- a single Cl adatom on Mg(0001): transition-state theory on RPBE with r2SCAN+rVV10's prefactor (remark: the same calculation in r2SCAN+rVV10 missed its lab check on barriers; only a scale, as the barrier is under 3 kT) hopping rate per path in the easiest direction at 250 °C 2.7e+11 s⁻¹, hopping rate per path in the easiest direction at 400 °C 4.4e+11 s⁻¹
- polar orthorhombic (Pca21) Hf0.5Zr0.5O2 with Sr on 6.25% of the cation sites and compensating vacancies on 3.12% of the O sites, (111) film at -2% biaxial strain, one quasi-random Hf15Zr15Sr2O62 cell, uniform polarization reversal with oxygen crossing the cation planes, through Pbcm: DFT (LDA) (remark: not checked against measurements) ferroelectric switching barrier 119.6 meV per formula unit, energy difference between the reversed and initial states at fixed dopant positions 1.1 meV per formula unit, spontaneous polarisation along c, taken as half the switched charge 63.5 μC/cm²
- InAlP2 (space group P-4m2) with 12.5% of the In atoms replaced by Be (1.4×10²¹ cm⁻³), ordered alloy, periodic dopants in charge state q = 0, undoped lattice parameters from r2SCAN, w/o SOC: TASK on r2SCAN geometries (remark: the same calculation in HSE06 missed its lab check; the band edge that is followed isn't the host's outermost in this method) calculated ΔE_g on doping (host-like band edges) 0.018 eV
- the aqueous cleavage of the Si-N bond of SiF3-NHBH2 (a cluster model of SiBN) by acid hydrolysis with H3O⁺, 3 further explicit waters, etchant at 1 mol/L, associative path: ωB97M-V/SMD//B3LYP-D4 (remark: this method missed its lab check; probably too high, as the hydronium must stay beside the bond; ωB97M-V's Si-N barriers are far below those from measured etch rates) gas-phase electronic contribution to the activation free energy at 25 °C 136.7 kJ/mol, solvation contribution to the Gibbs free energy of activation (implicit solvent, 25 °C) -115.7 kJ/mol, ΔZPVE term in ΔG‡ (25 °C) 12.3 kJ/mol, ΔH‡_thermal (25 °C, excl. ZPE) -2.7 kJ/mol, entropy correction (-TΔS) to the Gibbs activation energy at 25 °C 57.7 kJ/mol
- β-Ga2O3 (space group C2/m), Be on Ga's site next to C on O's site, charge +3, on the Ga site with 6 O at 1.94 to 2.07 Å and the O site with 4 Ga at 1.87 to 2.07 Å, atom: C with 2 O at 1.30 Å and 1 Ga at 2.07 Å, part of the defect: r2SCAN ΔSCF (remark: such values missed their lab check; less sure, as charge may have moved towards the hole) C 1s BE shift referenced to the C_i defect with charge +4 -3.00 eV, final-state component of the C 1s CLS (vs. C_i with q = +4) -0.45 eV
- aqueous equilibrium [Y(C3H2O4)(H2O)5]⁺ + C3H2O4²⁻ ⇌ [Y(C3H2O4)2(H2O)5]⁻, ligand, in any protonation state: malonate: LC-ωPBE-D3(BJ)/SMD//B3LYP-D4 with no outer waters (remark: the same calculation in ωB97M-V/SMD missed its lab check; the method's mean absolute error on like measurements is 10.4 log units) log10 K_assoc at T = 25 °C 7.5
- (001) SnF4 surface, reaction Sn(OH)3* + F* → Sn vacancy + SnF(OH)3(g) at a top Sn atom (originally bonded to 6 F), in-plane supercell area: 1.65 nm2: r2SCAN+rVV10 (remark: not checked against measurements) energy to desorb the etch product 5.45 eV
- self-supported h-BN sheet one atomic layer thick, one impact of a neutral 5 eV Cl atom, incident along the normal, aimed at a point 0.1 Å from the highest B atom, on a line that passes 0.10 Å from B at the top and 1.38 Å from N at the top, slab at 0 K, at the moment of the greatest force on the projectile: r2SCAN molecular dynamics (remark: one trajectory, not a mean) force on the bombarding species 13.6 eV/Å, projectile–B nearest-neighbor distance 1.57 Å, signed depth of the projectile from the uppermost host atom (positive downward) -1.60 Å, projectile kinetic energy E_k 0.79 eV
- the aqueous reaction Br2 + AlCl2(NH2)(H2O) → NH2Br + AlBrCl2(H2O), undissociated molecules at 1 mol/L in pure water, no explicit solvent: LC-ωPBE-D3(BJ)/SMD//B3LYP-D4 (remark: checked against only a few measurements) Gibbs free energy of reaction at 25 °C 54.9 kJ/mol
- glassy SiO_x at x = 1.5 (Si44O66 structural model), reaction Si-O + HCl → Si-Cl + H-O of one molecule with one Si-O bond, one reaction site chosen for its low-lying saddle point, scissile bond 1.66 Å, target Si with a first shell of 3 O and 1 Si, leaving O shared by 2 Si at an angle of 121°: transition-state theory on r2SCAN+rVV10 (remark: not checked against measurements; the glass is a bond-switching model; rough, as the saddle's unstable mode wasn't resolved; a higher saddle may lie on the way; no tunnelling or back reaction) log₁₀ A (pre-exponential factor A in s⁻¹, with zero-point correction, 900 °C) 12.3
- Si2H6 on unpassivated In0.5Ga0.5As(110), non-dissociative adsorption, θ = 0.69 nm⁻²: r2SCAN+rVV10 (remark: this method missed its lab check; the alloy is an ordered stand-in) adsorption energy E_ads (negative = exothermic) -0.60 eV
- Ge-H oxidation of Ge(GeH3)F2-H (Ge cluster model) by CH3COOOH(aq), reactants plus 3 explicit H2O, etchant conc. 1 M, multistep oxidative route: ωB97M-V/SMD//B3LYP-D4 (remark: this method missed its lab check; probably too high, as this functional overestimates saddles with a long O-O bond; ωB97M-V's barriers for Ge and SiGe are far above those from measured etch rates) Gibbs free energy of activation ΔG‡ at 25 °C for the greatest climb from the reactants or any previously reached minimum 126.8 kJ/mol, log10(k_Eyring/s⁻¹) per bond at 25 °C with 1 mol/L etchant -9.4, log10 k_Eyring (second order, per bond, k in L mol⁻¹ s⁻¹, dilute limit, 25 °C) -9.4